Calculated properties

According to LAK, InSbO4 in P-421m, No. 113 has a calculated Eg (LAK) of 1.85 eV.